First-principles data

| compound | theory | remark | log10(k_∞/cm³ molecule⁻¹ s⁻¹) at 100 °C | log10(k_∞/cm³ molecule⁻¹ s⁻¹) at 200 °C | log10(k_∞/cm³ molecule⁻¹ s⁻¹) at 300 °C | log10(k_∞/cm³ molecule⁻¹ s⁻¹) at 400 °C |
|---|---|---|---|---|---|---|
| homogeneous gas-phase protolytic reaction between TaF5 and H2O2 producing Ta(OOH)F4 and HF | transition-state theory with Eckart tunneling on r2SCAN-D4//ωB97X-D3(BJ) | the same calculation in ωB97M-V missed its lab check on rates | -14.9 | -14.6 | -14.4 | -14.3 |